DFT (LDA) gives CaPdPt2Sr3 [R3m, rhombohedral] (remark: doubtful: it includes the strain energy of another functional's geometry) an energy relative to the composition-weighted average of Ca4Pt2Pd and Sr4Pt2Pd in their R-3m forms of 20.31 meV/atom.